First-principles data

Within r²SCAN+rVV10, a bilayer of GaSe-type GaInSe2 (Se-Ga-In-Se from the bottom) on SnSe2 sliding from AbC AbbA to AbC BccB stacking (registry given bottom first, anions in caps, strained to a shared lattice constant a) (remark: not checked against measurements; the shear stress is rough) is found to have a peak interlayer shear stress (out of AbC AbbA stacking) of 330 MPa.

Within r²SCAN+rVV10, a bilayer of GaSe-type GaInS2 (S-Ga-In-S from the bottom) on SnSe2 sliding from AbC AccA to AbC BaaB stacking (sites lettered from the bottom, anions in capitals, strained to a common lattice) (remark: not checked against measurements; the shear stress is rough) is found to have a peak interlayer shear stress (out of AbC AccA stacking) of 283 MPa.

a bilayer of MoSiGeN4 (N-Ge-N-Mo-N-Si-N from the bottom) on MoSi2N4 sliding from AbBcBbA BaAcAaB to AbBcBbA CbBaBbC stacking (registry given bottom first, anions in caps, strained to a shared lattice constant a) was studied in LDA (remark: not checked against measurements), where its peak interlayer shear stress (out of AbBcBbA BaAcAaB stacking) equals 1116 MPa.

a bilayer of H-WSTe (S-W-Te from the bottom) sliding from AbA BcB to AbA CaC stacking (stacking sequence read from the bottom up, capital letters denote anions) was studied in r²SCAN+rVV10 (remark: not checked against measurements; rough, as the gap is nearly or fully closed), where its peak interlayer shear stress (out of AbA BcB stacking) equals 545 MPa.

Within optB86b-vdW, antiparallel BL PtS$_2$ in the AbC AcB → AbC BaC sliding transition (stacking sequence read from the bottom up, capital letters denote anions) (remark: not checked against measurements) is found to have a peak interlayer shear stress of 565 MPa.

Within rev-vdW-DF2, a stack of two identically oriented MoS$_2$ monolayers gliding from the AbA BcB to the AbA CaC arrangement (compressive normal stress of 1 GPa across the layers, letters run bottom to top, capital letters denote anions) (remark: not checked against measurements) is found to have a peak interlayer shear stress of 715 MPa.